Calculated properties

Task: estimate the LAK on r2SCAN geometries result for an O atom (bonded to 1 In and 2 Ga; 2.91 Å from the defect) at an O vacancy holding two H (charge 0; as one H on metal and a hydroxyl; the missing O was bonded to 3 In; nearest metals In at 2.0 Å, In at 2.1 Å, In at 2.3 Å, Zn at 3.0 Å and Zn at 3.2 Å) in amorphous InGaZnO4 (remark: such values missed their lab check; a learned potential made the glass; it may ionize in a larger cell; includes a lasting rearrangement of the glass).
Answer: oxygen-17 quadrupolar coupling C_Q 5.37 MHz